Simulation summary

Formula	Symmetry	Theory	Remark	Enthalpy of mixing ΔH_mix from the Cm end members InGaN2 and InAlN2 [meV/atom]
In3Al2GaN6	Cm	DFT (LDA)	doubtful: it includes the strain energy of another functional's geometry	-2.791